ordered Ba₀.₂₅Sr₀.₂₅Ca₀.₅S (space group Cmmm, orthorhombic) was studied in HSE06, where its hole effective mass m_h* harmonically averaged over directions equals 0.526 mₑ and its formation energy referenced to the Cmmm phases of BaSr₃S₄ and BaCa₃S₄ equals 31.73 meV/atom.
cesium sodium mercury antimonide (Cs₂Na₂HgSb₂) (space group R3̄m, rhombohedral) was studied in LDA (remark: doubtful), where its hole effective mass m_h* harmonically averaged over directions equals 1.026 mₑ.
gold cadmium aluminum sulfide (AuCdAlS₃) (space group Cm, monoclinic) was studied in PBEsol (remark: doubtful), where its hole effective mass m_h* harmonically averaged over directions equals 0.219 mₑ.
Within BEEF-vdW, In2Ga3BP6 (space group Pmm2) is found to have a hole effective mass m_h* harmonically averaged over directions of 0.247 mₑ.
Mg₃PI₃ (space group Pm, monoclinic) was studied in TASK (remark: doubtful), where its hole effective mass m_h* harmonically averaged over directions equals 0.825 mₑ.
In2HfO5 (space group Cmcm) was studied in r2SCAN+D3(BJ)-ATM, where its hole effective mass m_h* harmonically averaged over directions equals 1.499 mₑ.
ordered In₀.₆₂₅Al₀.₃₇₅P (space group Cm, monoclinic) was studied in PBEsol, where its hole effective mass m_h* harmonically averaged over directions equals 0.239 mₑ, its G_Hill equals 36.54 GPa, its modulus of elasticity (Hill average) equals 94.05 GPa, its ν_VRH equals 0.287 and its empirical Vickers hardness estimate equals 5.517 GPa.
Within GLLB-SC, lead zinc mercury sulfide (PbZnHg₂S₄) (space group I4̄2m, tetragonal) is found to have a hole effective mass m_h* harmonically averaged over directions of 0.778 mₑ.
Within MS-PBEl, calcium silver sulfide (CaAg₂S₂) (space group I4₁/amd, tetragonal) (remark: doubtful) is found to have a hole effective mass m_h* harmonically averaged over directions of 0.421 mₑ.
Sr₂SCl₂ (space group P3̄m1, trigonal) was studied in TASK (remark: doubtful), where its hole effective mass m_h* harmonically averaged over directions equals 1.637 mₑ.
ordered PbBrI₀.₂₅Cl₀.₇₅ (space group Cm, monoclinic) was studied in LDA (remark: doubtful), where its hole effective mass m_h* harmonically averaged over directions equals 1.737 mₑ.
Within PBEsol, BaNb₂O₆ (barium metaniobate) (space group Pbam, orthorhombic) (remark: doubtful) is found to have a hole effective mass m_h* harmonically averaged over directions of 1.825 mₑ.
Within PBEsol, Cu₃Al₃SiSe₈ (space group P4̄, tetragonal) is found to have a hole effective mass m_h* harmonically averaged over directions of 0.524 mₑ, a G_Hill of 28.10 GPa, a modulus of elasticity (Hill average) of 72.77 GPa, an elastic constant C11 of 83.52 GPa and an elastic constant C12 of 41.10 GPa.
Within LDA+U, SrSnP2O8 (space group C2/m) (remark: doubtful) is found to have a hole effective mass m_h* harmonically averaged over directions of 2.117 mₑ.
Fr2MoOI5 (space group I4mm) was studied in PBEsol (remark: not the ground state; doubtful: the gap is so narrow that the bands may be inverted), where its hole effective mass m_h* harmonically averaged over directions equals 2.130 mₑ.
ordered Rb₂Se₀.₅Te₀.₅ (space group R3̄m, rhombohedral) was studied in r2SCAN (remark: doubtful), where its hole effective mass m_h* harmonically averaged over directions equals 2.687 mₑ.